{"formula": "PdPt2RhSe4I2F2", "sg": "Pm", "xc": "rev-vdW-DF2", "net spin moment [μ_B/atom]": 0.0}
{"formula": "schuetteite (Hg3O2(SO4))", "sg": "P31", "xc": "r2SCAN+rVV10", "net spin moment [μ_B/atom]": 0.0}
{"formula": "BaLa3SbTe3", "sg": "P4/mmm", "xc": "DFT (r2SCAN)", "net spin moment [μ_B/atom]": 0.0}
{"formula": "Ba3Sc2WO9", "sg": "P-3m1", "xc": "hybrid DFT (HSE06)", "net spin moment [μ_B/atom]": 0.0}
{"formula": "ZnMoTeO6", "sg": "P21212", "xc": "r2SCAN+rVV10", "net spin moment [μ_B/atom]": 0.0}
{"formula": "Mg2RhGa", "sg": "P63/mmc", "xc": "r2SCAN+rVV10", "net spin moment [μ_B/atom]": 0.0}
{"formula": "CuZn16Sn8Si8P31", "sg": "P1", "xc": "DFT (r2SCAN)", "net spin moment [μ_B/atom]": 0.0}
{"formula": "Ca12Si3O16(OH)4", "sg": "P-42c", "xc": "DFT (PBEsol)", "net spin moment [μ_B/atom]": 0.0}
{"formula": "Ti3Au2C2", "sg": "R-3m", "xc": "DFT (PBEsol)", "net spin moment [μ_B/atom]": 0.0}
{"formula": "VNi12Si3", "sg": "Im-3m", "xc": "DFT (PBEsol)", "net spin moment [μ_B/atom]": 0.0}
{"formula": "GaP2O2N3", "sg": "Pbam", "xc": "DFT (r2SCAN)", "net spin moment [μ_B/atom]": 0.0}
{"formula": "TiGeAs", "sg": "P4/nmm", "xc": "DFT (r2SCAN)", "net spin moment [μ_B/atom]": 0.0}